First-principles data

crystal & space group & system & method & total magnetic moment per cell [μ_B] & highest spin magnetic moment among all atomic sites [μ_B] \\
\hline
Rb$_2$CuAuCl$_6$ & I4/mmm, no. 139 & neutral V$_{\mathrm{Au}}$, simulation box of 40 atoms & r2SCAN+D4 & 1 & 0.430 \\
Rb2Cu2STe & Amm2 & neutral Rb vacancy (next to 4 Cu, 4 S and 1 Te), 36-atom cell & r2SCAN+D4 & 1 & 0.069 \\